DFT results

crystal  symmetry  case  functional  remark  surface energy γ [J m⁻²]
cubic Ra2YBiO6(210) slab  Fm-3m  -  DFT (r2SCAN)  -  1.44
hexagonal Lu3HfPt4Sn4(10-11) slab  P-62m  -  DFT (r2SCAN)  -  1.43
rhombohedral TlNbI3Br3(0001) slab  R3  -  r2SCAN+rVV10  -  0.11
cubic ordered W0.75Mo0.25(211) slab  Pm-3n  -  r2SCAN+rVV10  -  3.98
monoclinic Li3NiIr5Zn(100) slab  Cm  spin polarization neglected  DFT (r2SCAN)  -  1.81
MgNi  P4/mmm  (101) surface, no spin  DFT (r2SCAN)  -  1.31
hexagonal dimolybdenum phosphide(10-10) slab  P-62m  -  DFT (r2SCAN)  -  1.73
triclinic (ClF2)(PF6)  P-1  (101) face  r2SCAN+rVV10  may be polar  0.33
monoclinic Mg3Sb2Se6(021) slab  C2/m  -  DFT (r2SCAN)  perhaps lowered by a distortion  0.26
rhombohedral FeCrO2(OH)2(10-17) slab  R3m  -  r2SCAN+rVV10  may be polar  1.16
orthorhombic digallium pentatelluride(001) slab  Cmc21  -  r2SCAN+rVV10  -  0.15
orthorhombic AgMg2InS4(010) slab  Cmmm  -  DFT (r2SCAN)  -  0.43